With r2SCAN+rVV10, we obtain for one Cr atom on a free-standing 1H-MoTe2 sheet with an O impurity on one Te site of the upper surface (as adsorbed, incident from above, supercell with 63 atoms in the sheet) a HOMO energy relative to the vacuum level on the atom's side of -4.21 eV and a LUMO energy relative to the vacuum level on the atom's side of -3.92 eV.

Calculations on one chromium atom on an unsupported, defect-free monolayer of 1H-WS2 (at the highest point of the minimum-energy path through the sheet) with r2SCAN+rVV10 yield an out-of-plane distance from the centre plane of the sheet of 0.61 Å, an atoms-in-molecules (AIM) charge on Cr of 0.84 e, a Hirshfeld spin moment of Cr of 0.36 μB, a total spin moment M_tot of 0 μB, a shortest chromium–sulfur distance of 2.18 Å and a shortest chromium–tungsten distance of 2.20 Å.

Calculations on an O atom (neighbours Ga at 1.87 Å (which has 4 O), Zn at 1.90 Å (4 O), Zn at 1.95 Å (4 O), Zn at 2.21 Å (4 O)) in amorphous indium gallium zinc oxide with an atomic ratio of In:Ga:Zn = 1:3:6 (no defects, quench #3, broadening = 1 eV, energy calibrated to expt. ZnO peak) with r2SCAN with half a core hole (remark: not checked against measurements; a learned potential made the glass) yield an O K-edge absorption intensity at the top of peak 1 of 2 (as a cross section) of 1.04 Mb and an O K-edge XANES peak height (absolute cross section, 2nd of 2 peaks) of 1.44 Mb.

Calculations on Si–Si scission by 2 HF(aq) in Si(SiH3)2(OH)-SiH3 (Si cluster model) (3 additional explicit water molecules, 1 M preassociated etchant, associative pathway) with r2SCAN-D4/SMD//B3LYP-D4 (remark: this method missed its lab check) yield a reactant-complex free energy at 25 °C, referenced to the free reactants of 24.7 kJ/mol, a free energy of TS1 with respect to the isolated reactants at 25 °C (Si–F formation with 3 H transfers) of 63.6 kJ/mol, a relative Gibbs energy of intermediate 1 (adduct, 25 °C, separated reactants = 0) of 58.0 kJ/mol, a Gibbs free energy of TS2 (Si–Si bond cleavage) relative to the separated reactants at 25 °C of 104.6 kJ/mol, a ΔG(IM2) relative to isolated reactants (bond cleaved, new group on central atom, T = 25 °C) of 86.1 kJ/mol and a relative free energy of the product complex (PC) at 25 °C, with the sum of the isolated reactants set to zero of -73.8 kJ/mol.

Calculations on a Hf atom (bonded to 3 N and 5 C, and to 2 O of the surface) of intact adsorbed HfCp(NMe2)3 on clean monoclinic ZrO2(-111) slab (adsorbed at a surface density of 0.75 × 10¹⁴ per cm²) with r2SCAN ΔSCF on r2SCAN+rVV10 geometries (remark: not checked against measurements; less sure for a transition metal in a compound) yield a Hf 4f7/2 binding energy shift with respect to Hf coordinated by 3 N and 5 C in gas-phase CpHf(NMe2)3 of 0.66 eV, an initial-state part of the Hf 4f7/2 shift (relative to Hf bonded to 3 N and 5 C in gaseous HfCp(NMe2)3) of 1.72 eV and a final-state (screening) part of the Hf 4f7/2 shift (relative to Hf bonded to 3 N and 5 C in gaseous HfCp(NMe2)3) of -1.06 eV.

With G₀W₀@r2SCAN + r2SCAN relaxation energies, we obtain for the Ba_Si defect in 4H-SiC (P63mc, hexagonal) (Wyckoff 2a site, 4-fold coordinated by C, mean neighbour distance 1.88 Å) (remark: the host's gap may be too narrow; not converged with the cell's size; not checked against measurements) a transition level ε(-1/-2) measured from the VBM of 2.09 eV.

Calculations on gold adatom on free-standing monolayer hexagonal BN with HSE (remark: such values missed their lab check) yield a transition level ε(+1/0) measured from the VBM of 0.37 eV, an absolute (+1/0) transition level (vacuum level = 0) of -6.20 eV, a transition level ε(0/-1) measured from the VBM of 3.67 eV and an absolute (0/-1) transition level (vacuum level = 0) of -2.90 eV.

With ωB97X-D3(BJ), we obtain for gaseous TiBr4 (name: titanium tetrabromide) a Ti partial atomic charge (Hirshfeld) of 0.30 e and a q_Hirshfeld per Br atom of -0.08 e.

With PBE0-D3(BJ)//ωB97X-D3(BJ), we obtain for the reaction WO2I(g) + e⁻ → WO2⁺(g) + I⁻(g) + e⁻ (remark: not checked against measurements) a 0 K thermochemical threshold energy of 9.28 eV.

With a collision-limit estimate on PBE0-D3(BJ), we obtain for the gas-phase reaction WO2 → WO + O (remark: not checked against measurements; spin-orbit coupling is treated only roughly; a ground state's spin is unsure) a log10 of an upper bound on the high-pressure rate constant in s⁻¹ at 200 °C of -55.5, a log10 of an upper bound on the high-pressure rate constant in s⁻¹ at 300 °C of -42.9 and a log10 of an upper bound on the high-pressure rate constant in s⁻¹ at 400 °C of -34.1.

With LAK on r2SCAN geometries, we obtain for an O atom (bonded to 2 In, 1 Ga and 1 Zn; 3.44 Å from the defect) at an O vacancy holding one H (charge +1; as H on metal; the missing O was bonded to 2 Ga and 1 Zn; nearest metals Ga at 1.9 Å, Zn at 2.4 Å, Ga at 2.9 Å, Ga at 3.0 Å and In at 3.5 Å) in amorphous InGaZnO4 (a-InGaZnO4) (remark: such values missed their lab check; a learned potential made the glass) a ¹⁷O quadrupolar coupling constant C_Q of 3.09 MHz.

With GGA-PBEsol, we obtain for monoclinic ZrO2 (P21/c) alloyed with Ge at 6.25% of the metal sites (in-plane lattice fixed to the polar phase's (111) plane at -2% biaxial strain, most stable orientation of this phase, one Zr30Ge2O64 special quasirandom structure) (remark: not checked against measurements; the monoclinic phase is strongly distorted) an energy relative to the polar o-phase (Pca2_1) film of -30.7 meV per formula unit.

Calculations on the Cu_i defect in diamond (C) (charge state +1) with GGA-PBEsol (remark: from a small supercell, whose images affect the defect strongly) yield a Cu–C distance to the 4 nearest C neighbors of 1.73 Å and a Cu–C distance (5th to 10th nearest C atoms) of 1.91 Å.

With harmonic transition-state theory on RPBE//rev-vdW-DF2, we obtain for the decomposition of SiHI* into SiI* and H* over Si/Ti-terminated TiSi2(131) in the C54 phase (lattice constants ordered a < b < c) a log10(k_f/s⁻¹) at 200 °C of 5.3, a log10(k_f/s⁻¹) at 300 °C of 6.7 and a log10(k_f/s⁻¹) at 400 °C of 7.8.

With HSE, we obtain for the Ni_i defect in diamond-cubic Ge (Fd-3m, cubic) (neutral charge state) (remark: rough, as an atom is too loosely held to be harmonic) a Ni self-force constant along the softest principal axis of 1.0 eV/Å², an intermediate principal value of the onsite force-constant tensor Φ_ii of the nickel atom of 4.9 eV/Å² and an on-site force constant of Ni along the stiffest direction of 4.9 eV/Å².

With r2SCAN + Boltzmann transport with a constant mean free path, we obtain for rock-salt LaSe (Fm-3m) (r2SCAN structure) (remark: not checked against measurements; without dispersion, so weakly bound layers or chains may lie too far apart) a transverse Lorentz-force magnetoresistance Δρ/ρ (mean over three axes, B × MFP = 100 T nm) of 0.21 %, a transverse Lorentz-force magnetoresistance Δρ/ρ (mean over three axes, B × MFP = 1000 T nm) of 5.2 %, a longitudinal orbital MR (three-axis average, field × mean free path = 100 T nm) of 0.16 % and a longitudinal orbital MR (three-axis average, field × mean free path = 1000 T nm) of 2.1 %.

Calculations on polar orthorhombic (Pca21) Hf0.5Zr0.5O2 with Ni on 6.25% of the cation sites and compensating vacancies on 3.12% of the O sites (fully relaxed Hf15Zr15Ni2O62 supercell, one special quasi-random structure) with r2SCAN+rVV10 yield an average volume per cation of 33.41 Å3, an average polar distortion amplitude per anion, measured from the fluorite positions of 0.242 Å and a N↑ − N↓ spin moment per cell, starting from parallel spins of 4 μB.

With RPBE, we obtain for diffusion of the Si vacancy along the coincidence interface of tetragonal MoSi2(110) with N-terminated TiN(111) (coincidence-site match of 4:9 surface cells, θ = 0.1°, TiN strain 0.9%, 0.6%) (remark: the same calculation in r2SCAN missed its lab check; an idealized interface) a defect segregation energy, E_seg, from the MoSi2 bulk to the boundary (negative for attraction) of -1.54 eV.

With r²SCAN, we obtain for polar orthorhombic (Pca21) Hf0.5Zr0.5O2 with Ga on 12.5% of the cation sites and compensating vacancies on 3.12% of the O sites (fully relaxed Hf14Zr14Ga4O62 supercell, one special quasi-random structure) (remark: not checked against measurements; the polar phase is strongly distorted) a Hill bulk modulus, B_H of 184 GPa and a G_H of 82 GPa.

Calculations on the aqueous conversion of [TiOCl(H2O)4]⁺ (octahedral, singlet) to [TiCl(OH)2(H2O)3]⁺ (octahedral, singlet) (H₂O(l) used to balance the equation) with ωB97M-V/SMD//B3LYP-D4 with 12 explicit outer waters and a learned potential's vibrations (remark: not checked against measurements; unsure by about 10 kJ/mol) yield a standard Gibbs free energy change at 25 °C of 10.0 kJ/mol.

With scalar-relativistic PBE0, we obtain for an isolated system of one neutral nickel atom and one neutral krypton atom (head-on approach along the lowest potential curve found, at the stated c.m. energy) (remark: not checked against measurements) a turning-point distance for a collision energy of 1 eV of 2.038 Å, a turning-point distance for a collision energy of 3 eV of 1.766 Å, a turning-point distance for a collision energy of 10 eV of 1.504 Å, a turning-point distance for a collision energy of 30 eV of 1.268 Å, a turning-point distance for a collision energy of 100 eV of 1.009 Å and a turning-point distance for a collision energy of 300 eV of 0.799 Å.

Calculations on removal of one neutral CO fragment from the free CoF(CO)3⁻ ion to leave CoF(CO)2⁻ with ωB97M-V//ωB97X-D3(BJ) (remark: not checked against measurements; spin-contaminated) yield an E_diss at 0 K of 0.75 eV.

Calculations on the gas-phase protolysis ZnCl2 + HN(CH3)2 → Zn(N(CH3)2)Cl + HCl with ωB97M-V//ωB97X-D3(BJ) yield an enthalpy of reaction at 298 K of 114.0 kJ/mol, a Gibbs free energy of reaction at 100 °C and 1 bar of 114.8 kJ/mol, a Gibbs free energy of reaction at 200 °C and 1 bar of 115.2 kJ/mol, a Gibbs free energy of reaction at 300 °C and 1 bar of 115.6 kJ/mol and a Gibbs free energy of reaction at 400 °C and 1 bar of 115.9 kJ/mol.

Calculations on polar orthorhombic (Pca21) ZrO2 with Si on 6.25% of the cation sites and Ce on 6.25% of the cation sites (stress-free, one quasi-random Zr28Si2Ce2O64 cell, single domain, axis 1 the long one and 3 along the polarization as counted from fluorite) with DFT-LDA (remark: not checked against measurements) yield an elastic stiffness C44 of 75 GPa, an elastic stiffness C55 of 73 GPa and an elastic stiffness C66 of 105 GPa.